Simulation summary

When F on O's site next to Ga on In's site in bixbyite In2O3 in Ia-3 (charge +1, on the In site with 6 O at 2.13 to 2.23 Å) is calculated with r2SCAN meta-GGA, the Bader charge of one In atom 4.4 Å from the defect center is 1.94 e.
When a surface In atom (bonded to 3 P, and to Cl of the adsorbate; 0.3 Å below the adsorbate-free surface's top heavy atom) beside the adsorbed product of the step HfCl4 → HfCl3* + Cl* on bare InP(110) (coverage 0.68 per nm²) is calculated with r2SCAN on r2SCAN+rVV10 geometries (remark: the product may have lower forms), the Bader atomic charge q(In) in the electronic ground state is 1.09 e and the atoms-in-molecules (AIM) charge on In with the core vacancy present and its charge counted is 1.27 e.
We ran r2SCAN on r2SCAN+rVV10 geometries on a surface In atom (bonded to 4 O, and to N of the adsorbate; 1.1 Å below the adsorbate-free surface's top heavy atom) beside intact adsorbed Hf(NMe2)4 on clean surface of InGaZnO4 in the amorphous phase (coverage 0.86 per nm²) (remark: one small patch, and a learned potential made the glass; partly dissociated, with a bond stretched by over 18%) and found that its Bader atomic charge q(In) in the electronic ground state is 1.82 e and its atoms-in-molecules (AIM) charge on In with the core vacancy present and its charge counted is 2.23 e.